Calculated properties

silver cesium aluminum fluoride (AgCs2AlF6) (Fm-3m), on the lattice of AgTl2AlF6
functional: DD-RSH-CAM
calculated band gap: 9.09 eV

Ba2ZrTiS6 (Fm-3m)
functional: GGA-PBEsol
energy of formation: -1.80 eV/atom